Calculations on Ti3Nb3Al2C4 (P3m1) with DFT-PBEsol yield an average DOS within approximately ±0.4 eV of the Fermi level of 0.324 states/eV per atom.

Calculations on trigonal Re4 S3 Se3 Te2 (P3m1) with DFT (LDA) yield an average DOS within approximately ±0.4 eV of the Fermi level of 0.825 states/eV per atom, a maximum spin magnetic moment on a single atom of 0.000 Bohr magnetons and a spin polarisation in the vicinity of the Fermi level of 0.66 %.

With DFT-PBE, we obtain for orthorhombic niobium tantalum oxide Nb3TaO8 (C222) (shear strain of +1.5% between the [100] and [001] directions) an average DOS within approximately ±0.4 eV of the Fermi level of 0.195 states/eV per atom.

Calculations on hexagonal Co6 Ge5 Si1 Zr1 (P6mm) with DFT (LDA) (remark: doubtful: the average over energy may be far from the value at the Fermi level itself, and can even change the other way) yield an average DOS within approximately ±0.4 eV of the Fermi level of 0.712 states/eV per atom.

With DFT-PBE, we obtain for orthorhombic F3 Fe2 O1 (Cmcm) (+1% equibiaxial strain in (001)) (remark: not the ground state; doubtful) an average DOS within approximately ±0.4 eV of the Fermi level of 0.677 states/eV per atom and a spin polarisation in the vicinity of the Fermi level of -83.28 %.

With DFT-PBE, we obtain for trigonal lead tin niobium oxide Pb2SnNb3O9 (P-3m1) an average DOS within approximately ±0.4 eV of the Fermi level of 0.362 states/eV per atom.

With GFN1-xTB (tight binding), we obtain for W3ZrSe8 (Pmm2) (-0.5% uniaxial strain along [001]) an average DOS within approximately ±0.4 eV of the Fermi level of 0.314 states/eV per atom, a ΔE vs. the undeformed cell of 0.197 meV atom⁻¹ and a stress along the uniaxial loading direction (positive for tension) of -0.608 GPa.

Calculations on Ti3W3Al2C4 (P3m1) (on the lattice of Zr3W3Al2C4) with optB86b-vdW yield an average DOS within approximately ±0.4 eV of the Fermi level of 0.475 states/eV per atom.

Calculations on Mn3Cu3ZnAl5 (P4mm) with DFT-PBEsol yield an average DOS within approximately ±0.4 eV of the Fermi level of 0.448 states/eV per atom, a spin polarisation in the vicinity of the Fermi level of -20.82 % and a maximum spin magnetic moment on a single atom of 2.298 Bohr magnetons.

With PW91, we obtain for tetragonal As1 Au1 Cs2 I6 (P4/mmm) (ordered, space group P4/mmm, 33% unlike pairs) an average DOS within approximately ±0.4 eV of the Fermi level of 0.208 states/eV per atom.

With BLYP, we obtain for monoclinic Ge2 Mo1 Si2 W1 (Cm) (-3% equibiaxial strain in (010)) an average DOS within approximately ±0.4 eV of the Fermi level of 0.179 states/eV per atom.

With WC, we obtain for GdFeO3-type LaTiO3 (+1.5% equibiaxial strain in (001)) (remark: doubtful: the average over energy may be far from the value at the Fermi level itself, and can even change the other way) an average DOS within approximately ±0.4 eV of the Fermi level of 0.432 states/eV per atom.

Calculations on orthorhombic tungsten molybdenum vanadium selenide WMo2VSe8 (Pmm2) with rev-vdW-DF2 (remark: doubtful) yield an average DOS within approximately ±0.4 eV of the Fermi level of 0.285 states/eV per atom.

With vdW-DF-cx, we obtain for monoclinic hafnium niobium nitride Hf5NbN6 (P2/m) an average DOS within approximately ±0.4 eV of the Fermi level of 0.302 states/eV per atom.

With DFT-PBE, we obtain for InNaO (P4/mmm) an average DOS within approximately ±0.4 eV of the Fermi level of 0.239 states/eV per atom.

Calculations on orthorhombic tantalum niobium sulfide Ta3NbS8 (Pmm2) (biaxially strained by +1% in the (010) plane, cell otherwise fixed) with PBE+D3(BJ) (remark: doubtful) yield an average DOS within approximately ±0.4 eV of the Fermi level of 0.632 states/eV per atom.

With vdW-DF-C09, we obtain for cubic barium platinum phosphide BaPtP (P2_13) (uniaxial strain ∥ [111]: +3%) an average DOS within approximately ±0.4 eV of the Fermi level of 0.404 states/eV per atom.

With DFT-PBE, we obtain for monoclinic iron nickel boride FeNi3B3 (Cc) (-0.8% equibiaxial strain in (001)) an average DOS within approximately ±0.4 eV of the Fermi level of 0.573 states/eV per atom, a spin polarisation in the vicinity of the Fermi level of -18.54 %, a maximum spin magnetic moment on a single atom of 1.206 Bohr magnetons, a ΔE vs. the undeformed cell of 1.559 meV atom⁻¹ and an average in-plane stress (σxx + σyy)/2 (tensile > 0) of -3.629 GPa.

With DFT-PBEsol, we obtain for Zr3Nb2O10 (C2/m) (remark: doubtful: the average over energy may be far from the value at the Fermi level itself, and can even change the other way) an average DOS within approximately ±0.4 eV of the Fermi level of 0.483 states/eV per atom.

Calculations on monoclinic Nb2 S1 Se7 W2 (Pm) (biaxially strained by +2% in the (001) plane, cell otherwise fixed) with DFT-PBE yield an average DOS within approximately ±0.4 eV of the Fermi level of 0.443 states/eV per atom.

Calculations on monoclinic niobium titanium silicide NbTiSi4 (C2/m) (+0.75% equibiaxial strain in (001)) with DFT (r2SCAN) yield an average DOS within approximately ±0.4 eV of the Fermi level of 0.381 states/eV per atom, a ΔE vs. the undeformed cell of 1.187 meV atom⁻¹ and an average in-plane stress (σxx + σyy)/2 (tensile > 0) of 1.845 GPa.

Calculations on orthorhombic titanium niobium tantalum silicide Ti2NbTaSi8 (Pmm2) with DFT (LDA) yield an average DOS within approximately ±0.4 eV of the Fermi level of 0.385 states/eV per atom.

Calculations on monoclinic tungsten titanium vanadium oxide WTiV2O8 (P2/m) with DFT-PBEsol yield an average DOS within approximately ±0.4 eV of the Fermi level of 0.455 states/eV per atom, a spin polarisation in the vicinity of the Fermi level of 79.09 % and a maximum spin magnetic moment on a single atom of 1.573 Bohr magnetons.

Calculations on orthorhombic tin magnesium oxide Sn2MgO3 (Cmme) with rev-vdW-DF2 yield an average DOS within approximately ±0.4 eV of the Fermi level of 0.049 states/eV per atom.